| compound | case | functional | remark | stable defect charge at E_F − E_V = 0, with E_V that of InP [e] | stable charge state for the Fermi level at the InP conduction band minimum [e] |
|---|---|---|---|---|---|
| vacant oxygen site near the boundary between the Al2O3 overlayer and indium-terminated InP(001) | 5.8 Å into the amorphous Al2O3 from interface 2, the lower cation-terminated (001) face of InP against Al2O3, at a site bonded to 3 Al | TASK | one site in one model; shallow levels aren't counted; a nearby site is lower; a lower state of another sort isn't counted; a lower structure may be missing | 2 | 0.00 |